DFT results

r²SCAN gives O7Si2Sr2Zn in P-42_1m a 11 component of the elastic stiffness tensor in Voigt notation of 164 GPa, a 12 component of the elastic stiffness tensor in Voigt notation of 78.9 GPa, a 13 component of the elastic stiffness tensor in Voigt notation of 61.5 GPa, a 33 component of the elastic stiffness tensor in Voigt notation of 153 GPa, a 44 component of the elastic stiffness tensor in Voigt notation of 43.5 GPa and a 66 component of the elastic stiffness tensor in Voigt notation of 57.3 GPa. r²SCAN gives half-Heusler RuSbV a 11 component of the elastic stiffness tensor in Voigt notation of 256 GPa, a 12 component of the elastic stiffness tensor in Voigt notation of 136 GPa and a 44 component of the elastic stiffness tensor in Voigt notation of 50.3 GPa. r²SCAN predicts that AgF6MgY in P4_2nm has a 11 component of the elastic stiffness tensor in Voigt notation of 92.1 GPa, a 12 component of the elastic stiffness tensor in Voigt notation of 73.4 GPa, a 13 component of the elastic stiffness tensor in Voigt notation of 62.3 GPa, a 33 component of the elastic stiffness tensor in Voigt notation of 129 GPa, a 44 component of the elastic stiffness tensor in Voigt notation of 11.4 GPa and a 66 component of the elastic stiffness tensor in Voigt notation of 62.1 GPa. r²SCAN gives Bi6O16P2Zr in C2 a 44 component of the elastic stiffness tensor in Voigt notation of 34.7 GPa, a 55 component of the elastic stiffness tensor in Voigt notation of 35.6 GPa, a 66 component of the elastic stiffness tensor in Voigt notation of 4.5 GPa, a 15 component of the elastic stiffness tensor in Voigt notation of -13.1 GPa, a 25 component of the elastic stiffness tensor in Voigt notation of -8.3 GPa and a 35 component of the elastic stiffness tensor in Voigt notation of -13.3 GPa.